{"compound": "Ge1 O6 Rb2 Te1", "space_group": "Imma", "method": "DFT-r2SCAN", "heat of formation [eV atom⁻¹]": -1.5}
{"compound": "YCo2Si (yttrium cobalt silicide)", "space_group": "Cmcm", "method": "DFT-r2SCAN", "heat of formation [eV atom⁻¹]": -0.5}
{"compound": "ZrRh3Ge2 (zirconium rhodium germanide)", "space_group": "P2_1/m", "method": "DFT-r2SCAN", "heat of formation [eV atom⁻¹]": -0.8}
{"compound": "Ti3SnO (titanium tin oxide)", "space_group": "Pm-3m", "method": "DFT-r2SCAN", "heat of formation [eV atom⁻¹]": -1.3}